Be1 Hg4 Te5 (Cm), (010) slab, 4.5 Å slab; r2SCAN+D4 (remark: doubtful: it includes the strain energy of another functional's geometry); specific surface energy: 0.20 J m-2
Ba3 C3 Ir1 N3 (P63/m), (0001) slab, 11.4 Å slab; PBEsol; specific surface energy: 0.56 J m-2